Compound & Case & Method & Remark & Diffusion cross section at 100 eV [Å²] \\
\hline
isolated system of one neutral tellurium atom and one neutral hafnium atom & lowest electronic state found, classical scattering by the repulsive part of the potential, by centre-of-mass energy & scalar-relativistic CCSD(T) & not checked against measurements & 5.75 \\